Cr₄HfSc in F222, no. 22 by DFT (r2SCAN) → maximum spin moment within an atomic sphere 2.88 Bohr magnetons, energy by which the best altermagnetic configuration is favored over the best non-altermagnetic one -3.1 meV per magnetic atom
C₂CrTi in P6₃/mmc, no. 194 by DFT (r2SCAN) → maximum spin moment within an atomic sphere 0.62 Bohr magnetons
Lu2FeS4 in Fd-3m by DFT (r2SCAN) → maximum spin moment within an atomic sphere 3.39 Bohr magnetons
ClSe₂TlU in P2₁/m, no. 11 by r2SCAN+rVV10 → maximum spin moment within an atomic sphere 1.87 Bohr magnetons
FeRu₂V in P4/mmm, no. 123 by DFT (r2SCAN) → maximum spin moment within an atomic sphere 3.39 Bohr magnetons
Ca₃CoIn₃Sn₂ in P6̄2m, no. 189 by DFT (r2SCAN) → maximum spin moment within an atomic sphere 1.36 Bohr magnetons
InMnO₆Te in Pc, no. 7 by r2SCAN+U → maximum spin moment within an atomic sphere 3.37 Bohr magnetons, average spin splitting within 1 eV below the valence band maximum 0.158 eV, average spin splitting in the lowest 1 eV of unoccupied states 0.16 eV, energy by which the best altermagnetic configuration is favored over the best non-altermagnetic one -1.7 meV per magnetic atom
AlCeSi₂ in P3̄m1, no. 164 by DFT (r2SCAN) → maximum spin moment within an atomic sphere 0.90 Bohr magnetons
AlGa₂V₃ in Cmmm, no. 65 by DFT (r2SCAN) → maximum spin moment within an atomic sphere 1.74 Bohr magnetons
IrRuV₂ in Amm2, no. 38 by DFT (r2SCAN) → maximum spin moment within an atomic sphere 0.76 Bohr magnetons
Br₄F₂NbTl₂ in I4/mmm, no. 139 by r2SCAN+rVV10 → maximum spin moment within an atomic sphere 0.39 Bohr magnetons
ScCoCuGa in F-43m by DFT (r2SCAN) → maximum spin moment within an atomic sphere 1.62 Bohr magnetons